DFT results

Y diffusion via vacancies in orthorhombic molybdenum nitride MoN (space group #62) (on the Mo site, paired with a V_Mo, axes b < c < a) was studied in optB86b-vdW on r2SCAN geometries (remark: the same calculation in r2SCAN missed its lab check; the perfect host can distort, which makes this less sure; a structure wasn't relaxed in its final electronic state), where its diffusion activation energy at constant vacancy concentration equals 2.65 eV.
Os migration by the vacancy mechanism in TiSi (space group Pnma) (on Ti's site, paired with a vacancy of Ti, axes b < c < a) was studied in RPBE on r2SCAN geometries (remark: the same calculation in r2SCAN missed its lab check), where its diffusion activation energy at constant vacancy concentration equals 2.59 eV.
Within optB86b-vdW on r2SCAN geometries, Pt migration by the vacancy mechanism in Ni3Si (space group Pm-3m) (on Ni's site, paired with a vacancy of Ni) (remark: the same calculation in r2SCAN missed its lab check; an upper bound) is found to have a diffusion activation energy at constant vacancy concentration of 0.95 eV.
Ru diffusion via vacancies in cubic molybdenum silicide Mo₃Si (space group #223) (substituting for Mo, as a complex with a vacant Mo site) was studied in PBEsol on r2SCAN geometries (remark: the same calculation in r2SCAN missed its lab check; an upper bound), where its diffusion activation energy at constant vacancy concentration equals 2.56 eV.
Within optB86b-vdW on r2SCAN geometries, K diffusion via vacancies in trigonal tantalum carbide Ta₂C (space group #164) (substituting for Ta, as a complex with a vacant Ta site) (remark: the same calculation in r2SCAN missed its lab check) is found to have a diffusion activation energy at constant vacancy concentration of 1.95 eV.
Within PBEsol on r2SCAN geometries, Pt diffusion via vacancies in hexagonal vanadium aluminum carbide V₂AlC (space group #194) (substituting for Al, as a complex with a vacant Al site) (remark: the same calculation in r2SCAN missed its lab check) is found to have a diffusion activation energy at constant vacancy concentration of 1.02 eV.
Within RPBE on r2SCAN geometries, K diffusion via vacancies in cubic intermetallic RuAl (space group #221) (substituting for Ru, as a complex with a vacant Ru site) (remark: the same calculation in r2SCAN missed its lab check; may not be converged with the cell's size; an upper bound) is found to have a diffusion activation energy at constant vacancy concentration of 1.66 eV.
Li diffusion via vacancies in trigonal tungsten carbide W₂C (space group #162) (substituting for W, as a complex with a vacant W site) was studied in DFT-r2SCAN (remark: this method missed its lab check), where its diffusion activation energy at constant vacancy concentration equals 3.02 eV.